| Crystal | Space group | Method | Remark | Result |
|---|---|---|---|---|
| Tb3Cu3Sb4 | I-43d, cubic | DFT-r2SCAN | 4f levels left out | first-order pressure coefficient of the electronic gap -1.3 meV/GPa; computed derivative of the band gap with respect to ln V 0.11 eV; computed volume deformation potential of the minimum direct band gap -0.64 eV; bulk modulus (K) 83.8 GPa |
| Ca2MgMoO6 | P2_1/c, monoclinic | DFT-r2SCAN | - | mean Bader charge on calcium atoms 1.61 e; mean Bader charge on magnesium atoms 1.76 e; mean Bader charge on molybdenum atoms 2.87 e; mean Bader charge on oxygen atoms -1.31 e |
| Y2PdSn | P2_1/m, monoclinic | DFT-r2SCAN | - | hyperbolic bandwidth 0.00 eV; interband ε2 averaged over 800–2500 nm 30 |
| Hf6Sn2Ge | P-62m, hexagonal | DFT-r2SCAN | - | cell volume per atom 21.1 Å3/atom |
| Ca12Zn6Al | Im-3, cubic | DFT-r2SCAN | - | computed band gap 0.00 eV |
| La2RuRhP2O2 | P-4m2, tetragonal | DFT-r2SCAN | - | shear modulus G 61.5 GPa; modulus of elasticity 157 GPa; lateral contraction ratio ν 0.28; ρ 6.89 g/cm3; bulk modulus (K) 111 GPa; Ranganathan–Ostoja-Starzewski anisotropy index 0.91 |
| In2TeO6 | P4_2/mnm, tetragonal | DFT-r2SCAN | - | E above hull 24 meV/atom; energy of cohesion 4.24 eV/atom; ρ 6.77 g/cm3; ΔHf (incl. SOC) -1.548 eV/atom |
| CeCoCd | Cmcm, orthorhombic | DFT-r2SCAN | - | ρλ along the worst axis 105 ×10⁻¹⁶ Ω m² |
| TiPd4 | I4/m, tetragonal | DFT-r2SCAN | - | cell volume per atom 14.9 Å3/atom |
| Ba3Cu2Fe2O5Se2 | I4/mmm | DFT-r2SCAN | - | computed band gap 0.24 eV |
| Ba8PN3Br4 | R-3m | DFT-HSE06 | - | computed Eg (with SOC) 1.83 eV |
| Ba2Zn2As2O | C2/m, monoclinic | DFT-r2SCAN | - | Vzz at the O nucleus 7.27 ×10²¹ V/m²; electric field gradient asymmetry η at the oxygen nucleus 0.01; magnitude of e²qQ/h at the O site 4.50 MHz; highest-frequency O NQR line 1.35 MHz |
| Cs3BiO3 | P213 | r2SCAN+rVV10 | - | cell volume per atom 27.1 Å3/atom |
| Rb4PtO4 | I4/m | DFT-r2SCAN | - | magnetization M 0.22 μB/atom |
| GaMoO4F | P4/nmm, tetragonal | DFT-HSE06 | - | computed direct gap Eg^dir 4.59 eV; computed Eg (with SOC) 4.47 eV |
| C4H10ClNO | P-1 | DFT-HSE06 | - | computed direct gap Eg^dir 7.06 eV; computed Eg (with SOC) 6.90 eV |
| KPd2Bi2 | C2/m, monoclinic | r2SCAN+rVV10 | - | optical absorption per unit volume of a small spherical particle in water between 400 and 700 nm 24 μm²/μm³; optical absorption per unit volume of a small spherical particle in water between 700 and 1350 nm 7.8 μm²/μm³ |
| Pd4Ag3Sn | I4/mmm | DFT-r2SCAN | - | optical absorption per unit volume of a small spherical particle in water between 400 and 700 nm 23 μm²/μm³; optical absorption per unit volume of a small spherical particle in water between 700 and 1350 nm 5.4 μm²/μm³ |
| Sr2Cu3GaGe4 | P-4m2, tetragonal | DFT-r2SCAN | - | unscreened free-electron (Drude) plasma energy 4.63 eV; minimum principal-axis bare plasma energy ħω_p,min 2.72 eV; lowest bulk plasmon energy 13.89 eV; total solar absorptance of an opaque surface 43 %; visible light transmittance of a 10 nm film 30 %; hyperbolic bandwidth 0.00 eV |
| C13H17NO3SSe2 | P-1 | r2SCAN+rVV10 | - | average atomic basin volume of carbon from Bader analysis 9.3 Å3; average atomic basin volume of hydrogen from Bader analysis 5.9 Å3; average atomic basin volume of oxygen from Bader analysis 16.5 Å3; average atomic basin volume of nitrogen from Bader analysis 13.3 Å3; average atomic basin volume of selenium from Bader analysis 31.7 Å3; average atomic basin volume of sulfur from Bader analysis 5.6 Å3 |
| BaPdIn4 | Pmma, orthorhombic | DFT-r2SCAN | - | optical absorption per unit volume of a small spherical particle in water between 400 and 700 nm 14 μm²/μm³; optical absorption per unit volume of a small spherical particle in water between 700 and 1350 nm 4.0 μm²/μm³ |
| Cs2RbK3H6 | C2/m, monoclinic | r2SCAN+rVV10 | - | minimum K–H interatomic distance 2.81 Å; minimum Rb–H interatomic distance 2.98 Å; minimum Cs–H interatomic distance 3.06 Å |
| La2AuGe2 | C2/m, monoclinic | DFT-r2SCAN | - | DOS at the Fermi level 0.35 per eV per atom |
| CaWON2 | Pmc2_1, orthorhombic | DFT-r2SCAN | - | electron DOS effective mass 3.5 m_e; conduction band effective density of states Nc at room temperature 1.7e+20 cm^-3; energy of the next conduction band above the lowest one 0.52 eV; effective mass of a hole (m*h) 1.1 m_e; density-of-states mass md* for holes 2.5 m_e; effective density of states in the valence band at room temperature 9.8e+19 cm^-3 |